{"compound": "a-Al2O3 (7.2 OH/nm²)", "system": "bis(tert-butylimido)bis(dimethylamido)molybdenum adsorbed on a full inhibitor layer of aniline (bound by aniline + OH* → C6H6N* + H2O; 4.5 per nm²), less one molecule per cell,, 1.11 nm² of surface per supercell", "method": "rev-vdW-DF2//r²SCAN+rVV10", "remark": "not checked against measurements; crowded by its periodic images; one patch of a glass that a learned potential made; the slab has a lower form", "non-dissociative adsorption energy (negative if bound) [eV]": -0.74}
{"compound": "amorphous Si3N4 with 4.3 NH2 and 4.3 NH per nm²", "system": "HfCl4 adsorbed on a full inhibitor layer of trichloro(propyl)silane (bound by Si(nPr)Cl3 + H* → SiC3H7Cl2* + HCl; 2.6 per nm²), 1.16 nm² cell", "method": "r²SCAN+rVV10", "remark": "not checked against measurements; one patch of a glass that a learned potential made; the slab has a lower form", "non-dissociative adsorption energy (negative if bound) [eV]": -0.66}
{"compound": "a-SiO2 (4.1 OH/nm²)", "system": "tricarbonyl(trimethylenemethane)ruthenium adsorbed on a full inhibitor layer of (dimethylamino)trimethylsilane (bound by SiMe3(NMe2) + H* → SiC3H9* + C2H7N; 2.8 per nm²), 1.45 nm² of surface per supercell", "method": "r²SCAN+rVV10", "remark": "not checked against measurements; one patch of a glass that a learned potential made; the slab has a lower form", "non-dissociative adsorption energy (negative if bound) [eV]": -0.53}
{"compound": "bare W(110)", "system": "bis(ethylbenzene)molybdenum adsorbed on a full inhibitor layer of acetic acid (bound by AcOH → C2H3O2* + ½ H2; 7.4 per nm²), less one molecule per cell,, 1.48 nm² cell", "method": "optB88-vdW//r²SCAN+rVV10", "remark": "not checked against measurements", "non-dissociative adsorption energy (negative if bound) [eV]": -0.80}
{"compound": "clean (0001) surface of ruthenium", "system": "tricarbonyl(trimethylenemethane)ruthenium adsorbed on a full inhibitor layer of ethanethiol (bound by EtSH → C2H5S* + ½ H2; 6.3 per nm²), 1.57 nm² of surface per supercell", "method": "rev-vdW-DF2//r²SCAN+rVV10", "remark": "not checked against measurements", "non-dissociative adsorption energy (negative if bound) [eV]": -0.28}
{"compound": "clean (111) surface of copper", "system": "(diisopropylamino)silane adsorbed on a full inhibitor layer of butanethiol (bound by BuSH → C4H9S* + ½ H2; 6.1 per nm²), less one molecule per cell,, 1.48 nm² of surface per supercell", "method": "optB88-vdW//r²SCAN+rVV10", "remark": "not checked against measurements", "non-dissociative adsorption energy (negative if bound) [eV]": -0.75}
{"compound": "amorphous HfO2 with 6.7 OH per nm²", "system": "tetrakis(tert-butoxo)hafnium adsorbed on a full inhibitor layer of acetic acid (bound by AcOH + OH* → C2H3O2* + H2O; 6.7 per nm²), 1.19 nm² cell", "method": "rev-vdW-DF2//r²SCAN+rVV10", "remark": "not checked against measurements; crowded by its periodic images; one patch of a glass that a learned potential made", "non-dissociative adsorption energy (negative if bound) [eV]": -1.06}
{"compound": "clean (111) surface of platinum", "system": "tricarbonyl(trimethylenemethane)ruthenium adsorbed on a full inhibitor layer of aniline (bound by aniline → aniline*; 1.8 per nm²), 1.67 nm² of surface per supercell", "method": "r²SCAN+rVV10", "remark": "not checked against measurements; it binds more strongly between the inhibitors", "non-dissociative adsorption energy (negative if bound) [eV]": -0.76}
{"compound": "disordered RuO2 layer on Ru(0001), with 3.8 OH per nm² (a model of ruthenium's native oxide)", "system": "HfCl4 adsorbed on a full inhibitor layer of acetic acid (bound by AcOH + OH* → C2H3O2* + H2O; 3.8 per nm²), 1.57 nm² cell", "method": "optB88-vdW//r²SCAN+rVV10", "remark": "not checked against measurements; its electronic state is in doubt; one patch of a glass that a learned potential made", "non-dissociative adsorption energy (negative if bound) [eV]": -1.88}
{"compound": "clean TiN(100) surface", "system": "benzenethiol adsorbed, 1.16 nm² of surface per supercell", "method": "optB88-vdW//r²SCAN+rVV10", "remark": "not checked against measurements", "non-dissociative adsorption energy (negative if bound) [eV]": -1.18}
{"compound": "clean (110) surface of molybdenum", "system": "(diisopropylamino)silane adsorbed, 1.12 nm² of surface per supercell", "method": "rev-vdW-DF2//r²SCAN+rVV10", "remark": "this method missed its lab check on desorption", "non-dissociative adsorption energy (negative if bound) [eV]": -2.91}
{"compound": "hydroxylated (-111) surface of monoclinic ZrO2, with 4.5 bridging OH groups per nm²", "system": "H2O adsorbed on a full inhibitor layer of acetic acid (bound by AcOH + OH* → C2H3O2* + H2O; 4.5 per nm²), 1.33 nm² of surface per supercell", "method": "ωB97M-V//r²SCAN+rVV10", "remark": "r2SCAN+rVV10 missed its lab check on layers' densities and losses", "non-dissociative adsorption energy (negative if bound) [eV]": -1.24}